Simulation summary

A free-standing 0.99 nm thick (110) film of CuAl2 (I4/mcm) (9 atomic layers, both faces Al-terminated and cut 1.35 Å above the next Al layer) was studied in RPBE on rescaled r2SCAN geometries, where its density of states at the Fermi level equals 0.407 states/(eV atom).